First-principles data

Within PBEsol, the (110) L21 MnNi₂Ge surface (film thickness 8.2 Å) (remark: doubtful: it includes the strain energy of another functional's geometry) is found to have a surface energy σ of 1.64 J/m2.